DFT results

TS4 of Si-N bond breaking in Si(OH)$_3$-NHSi(NH$_2$)$_3$ (SiN_x cluster model) by H2O with H$_3$PO$_4$ assistance in water (3 further explicit waters, etchant at 1 mol/L, associative path; at this point: Si-N breaks and H transfer) was studied in ωB97M-V/SMD//B3LYP-D4, where its WBI of the Si–N bond to the leaving group equals 0.23, its IAO charge on the central Si atom equals 1.87 e and its leaving N atom charge (IAO) equals -0.98 e. the second transition state in the aqueous cleavage of the Si-N bond of Si(NHSiH3)F2-NHSiH3 (a cluster model of silicon nitride) by HO2⁻ (keeping its O-O bond) (3 further explicit waters, etchant at 1 mol/L, associative path; at this point: H transfer) was studied in ωB97M-V/SMD//B3LYP-D4, where its WBI of the Si–N bond to the leaving group equals 0.53, its IAO charge on the central Si atom equals 1.86 e and its leaving N atom charge (IAO) equals -1.08 e. the intermediate in the aqueous cleavage of the Si-N bond of Si(CH3)(OH)2-NHSiH3 (a cluster model of SiCN) by HF with H3PO4 (3 further explicit waters, etchant at 1 mol/L, its parts already together, associative path; at this point: adduct) was studied in ωB97M-V/SMD//B3LYP-D4, where its WBI of the Si–N bond to the leaving group equals 0.41, its IAO charge on the central Si atom equals 1.78 e, its leaving N atom charge (IAO) equals -0.95 e and its Si–F Wiberg index for the newly created bond equals 0.47. Within ωB97M-V/SMD//B3LYP-D4, the first intermediate in the aqueous cleavage of the Si-N bond of Si(OH)3-NHSi(OH)3 (a cluster model of silicon nitride) by H3PO4 (3 further explicit waters, etchant at 1 mol/L, associative path; at this point: adduct) is found to have a WBI of the Si–N bond to the leaving group of 0.39, an IAO charge on the central Si atom of 1.87 e and a leaving N atom charge (IAO) of -0.96 e. the intermediate in aqueous H$_2$PO$_4$⁻ cleavage of the Si-N bond of Si(NHSiH$_3$)(NH$_2$)$_2$-NH$_2$, a Si3N4 cluster model (3 further explicit waters, etchant at 1 mol/L, associative path; at this point: adduct) was studied in ωB97M-V/SMD//B3LYP-D4, where its WBI of the Si–N bond to the leaving group equals 0.38, its IAO charge on the central Si atom equals 1.71 e, its leaving N atom charge (IAO) equals -0.77 e and its Si–O Wiberg index for the newly created bond equals 0.52. the first transition state in the aqueous cleavage of the Si-N bond of Si(OSiH3)(NH2)2-NHSiH3 (a cluster model of silicon oxynitride) by HF with HCl (3 further explicit waters, etchant at 1 mol/L, its parts already together, associative path; at this point: Si-F forms and 4 H transfers) was studied in ωB97M-V/SMD//B3LYP-D4, where its WBI of the Si–N bond to the leaving group equals 0.82, its IAO charge on the central Si atom equals 1.80 e, its leaving N atom charge (IAO) equals -1.19 e and its bond order (Wiberg) of the nascent Si–F bond equals 0.14. Within ωB97M-V/SMD//B3LYP-D4, the intermediate in aqueous OH⁻ cleavage of the Si-N bond of Si(OH)$_3$-NHSiH$_3$, a Si3N4 cluster model (no further explicit waters, etchant at 1 mol/L, associative path; at this point: adduct) is found to have a WBI of the Si–N bond to the leaving group of 0.71, an IAO charge on the central Si atom of 1.82 e and a leaving N atom charge (IAO) of -1.19 e. Within ωB97M-V/SMD//B3LYP-D4, TS1 of aqueous Si-N scission by HF$_2$⁻ (silicon nitride modeled as the cluster Si(OH)$_3$-NHSiH$_3$) (1 further explicit water, etchant at 1 mol/L, associative path; at this point: Si-F forms) is found to have a WBI of the Si–N bond to the leaving group of 0.76, an IAO charge on the central Si atom of 1.87 e, a leaving N atom charge (IAO) of -1.20 e and a bond order (Wiberg) of the nascent Si–F bond of 0.21.